At the r2SCAN+rVV10 level, Zr3Te4 (space group R-3m) shows a ΔHf of -0.85 eV/atom.
According to DFT-LDA, Co4Cu5 (space group I4/mmm) (in the Co4Pt5 lattice) has a N(E) within ~0.2 eV of EF of 1.081 states/eV per atom, a spin polarisation of the electronic states near the Fermi level of -69.39 % and a maximum site-projected spin moment of 1.691 Bohr magnetons.